Simulation summary

compound & symmetry & method & calculated Eg [eV] \\
\hline
Lu-Zr-Bi compound Lu3Zr2Bi3 & P6_3/mcm & hybrid DFT (HSE06) & 0.0 \\